An In atom (neighbours O at 2.05, 2.10, 2.13, 2.18 and 2.19 Å; nearest metal Zn at 2.99 Å; 4.66 Å from the defect) at an O vacancy holding one H (charge 0; as H on metal; the missing O was bonded to 2 In and 1 Ga; nearest metals Ga at 1.9 Å, In at 2.3 Å, In at 2.4 Å, In at 2.9 Å and Ga at 3.2 Å) in amorphous InGaZnO4 of low density (5.24 g/cm³) was studied in LAK on r²SCAN geometries (remark: a learned potential made the glass; this form is never the stable one in HSE06), where its net s spin on the atom (in its PAW sphere) equals 0.003 electrons, its net p spin on the atom (in its PAW sphere) equals 0.000 electrons and its net d spin on the atom (in its PAW sphere) equals 0.000 electrons.